First-principles data

According to HSE06, RbCuInF6 (P-31c) has a largest single-site spin moment (m_max) of 0.868 Bohr magnetons.